First-principles data

compound & symmetry & case & theory & result & experiment \\
\hline
monoclinic Al6Co2RhRu3(100) & P2/m & slab thickness = 12.4 Å & DFT (PBE) & workfunction 4.6 eV & - \\
hexagonal AlRh3(0001) & P63/mmc & slab thickness = 4.3 Å & DFT (r2SCAN) & surface energy per unit area 2.0 J/m² & - \\
monoclinic Al3N4Y & C2/m & - & DFT (PBEsol) & mass density 4.703 g/cm³; nearest-neighbor distance averaged over all atoms 2.036 angstrom; Al–neighbour distance averaged over the 6 closest atoms 2.113 angstrom & - \\
CNb & - & (001) slab, ~11 Å thick & DFT (PBE) & workfunction 3.7 eV & - \\
double perovskite Ba2NbO6Sc & - & titanium-for-scandium substitution, substitution level 1/4 & DFT (r2SCAN) & substitutional energy 1.7 eV & - \\
rhombohedral AlInPSb(11-20) & R3m & slab thickness = 6.4 Å & DFT (PBE) & theoretical energy band gap 0.5 eV & - \\
PtCu2 & I4/mmm & (100) surface, 5.5 Å film & rev-vdW-DF2 & workfunction 5.5 eV & - \\
monoclinic AgCuSe3Sn(010) & Cm & slab thickness = 6.2 Å & DFT (PBE) & CBM depth below vacuum 4.8 eV & - \\
orthorhombic PdPtSi2 & Pmn21 & - & PET-MAD-S 1.6 (machine-learned potential) & volume per atom 15 A^3/atom & - \\
tetragonal O3W & P-421m & fluorine-for-oxygen substitution (next to 1 W), x_F = 8.33% & DFT (PBEsol) & lattice parameter along the a axis 7.565 angstrom; c-axis length 3.885 angstrom; average nearest-neighbor distance at the doped site 1.927 angstrom; relative change in volume per atom -0.015 % & - \\
cubic C3NZr4 & Pm-3m & - & DFT (PBEsol) & D(E) averaged from about 0.4 eV below to about 0.4 eV above E_F 0.215 states/eV per atom & - \\
monoclinic As2GaIn4Sb3 & Cm & - & DFT (PBE) & lattice parameter along the a axis 7.816 angstrom; lattice parameter b 4.514 angstrom; c-axis length 18.66 angstrom & - \\
rhombohedral Al2AsSb & R3m & neutral antimony vacancy, 28-atom host supercell & DFT (PBEsol) & mean outward displacement of first-shell atoms from the defect site -0.306 angstrom; max. displacement of host atoms 0.635 angstrom & - \\
1T-NbSe2 & P-3m1 & - & PBE+D3(BJ) & lattice parameter along the a axis 3.424 angstrom; c-axis length 6.105 angstrom; mass density 6.720 g/cm³; nearest-neighbor distance averaged over all atoms 2.596 angstrom; average interlayer distance d 6.105 angstrom & a = 3.53, c = 6.29 Å (1T); NbSe2 (hexagonal, P63/mmc): density 6.3 g/cm³ (298 K) \\
wurtzite ZnS & P63mc & - & HSEsol & theoretical energy band gap 3.2 eV & band gap 3.91 eV (2H, 2 K, gap at Gamma) \\
tetragonal CHfN2Zr2(110) & I4mm & slab thickness = 9.2 Å & SevenNet-0 (machine-learned potential) & surface energy per unit area 1.2 J/m² & - \\